{"compound": "NbCo2Cu", "space_group": "No. 225", "system": "(001)-plane biaxial strain: +0.75%", "method": "DFT-PBEsol", "density of states within about 0.2 eV of the Fermi energy [states/eV per atom]": 0.376, "⟨vF⟩ [10⁵ m/s]": 3.493, "E(ε) − E(0) [meV/atom]": 0.363, "direction-averaged in-plane stress σip (positive for tension) [GPa]": 0.763}
{"compound": "CaCu2SiS4", "space_group": "No. 121", "system": "+1.6% axial strain in the [100] direction", "method": "DFT-PBEsol", "calculated minimum direct band gap [eV]": 1.926}
{"compound": "MgCdSe2", "space_group": "Pmc21", "method": "DFT-PBEsol", "lowest zone-center optical phonon frequency (negative if imaginary) [cm-1]": 33.69, "average κL at room temperature [W/(m·K)]": 5.016, "average κL at room temperature (isotopically pure) [W/(m·K)]": 5.146}
{"compound": "strontium superoxide (SrO4)", "space_group": "No. 15", "method": "DFT-r2SCAN", "remark": "without LO-TO splitting", "maximum zone-center phonon frequency (no LO-TO splitting) [cm-1]": 1233}